Simulation summary

[r2SCAN] LaNiAg (space group Cmcm): resistivity times mean free path along worst axis = 15.2 ×10⁻¹⁶ Ω m²
[r2SCAN] B10CoY2 (space group Pbam): resistivity times mean free path along worst axis = 30.4 ×10⁻¹⁶ Ω m²
[r2SCAN] AgGa2Al (space group P3m1): resistivity times mean free path along worst axis = 8.25 ×10⁻¹⁶ Ω m²
[r2SCAN] Ba2AgAl3Ge4 (space group P-4m2): resistivity times mean free path along worst axis = 126 ×10⁻¹⁶ Ω m²
[r2SCAN+rVV10] CaSb2Y2 (space group P4/mbm): resistivity times mean free path along worst axis = 93.7 ×10⁻¹⁶ Ω m²
[r2SCAN] Ti3C2P (space group P63/mmc): resistivity times mean free path along worst axis = 21.7 ×10⁻¹⁶ Ω m²
[r2SCAN] Ag6Mg5 (space group Immm): resistivity times mean free path along worst axis = 13.2 ×10⁻¹⁶ Ω m²
[r2SCAN] Pd4Se (space group P-421c): resistivity times mean free path along worst axis = 32.6 ×10⁻¹⁶ Ω m²
[r2SCAN] Ba2Pt3AuZn4 (space group P-4m2): resistivity times mean free path along worst axis = 40.8 ×10⁻¹⁶ Ω m²
[r2SCAN] La5In4 (space group C2/m): resistivity times mean free path along worst axis = 53.0 ×10⁻¹⁶ Ω m², spin polarisation of current = 40 %
[r2SCAN] Cr2Mn7Zr3 (space group R-3m): resistivity times mean free path along worst axis = 22.4 ×10⁻¹⁶ Ω m², spin polarisation of current = 1 %
[r2SCAN] Au2U (space group P6/mmm): resistivity times mean free path along worst axis = 42.0 ×10⁻¹⁶ Ω m²
[r2SCAN] MnNb2Ta (space group I4/mmm): resistivity times mean free path along worst axis = 13.6 ×10⁻¹⁶ Ω m²
[r2SCAN+rVV10] 2H-NbSe2: resistivity times mean free path along worst axis = 83.1 ×10⁻¹⁶ Ω m², spin polarisation of current = 18 %
[r2SCAN+rVV10] NbNi2Se3 (space group P21/m): resistivity times mean free path along worst axis = 107 ×10⁻¹⁶ Ω m²
[r2SCAN+rVV10] Bi5SbSr8 (space group I-4): resistivity times mean free path along worst axis = 43.0 ×10⁻¹⁶ Ω m²